Computed values

| compound | case | method | remark | ΔE_seg, most stable site, referenced to the like site in bulk NiSi (negative for binding) [eV] |
|---|---|---|---|---|
| interstitial O at the (011) twin boundary in MnP-type NiSi | 1.51 solute atoms per nm² | r2SCAN | not checked against measurements | -0.36 |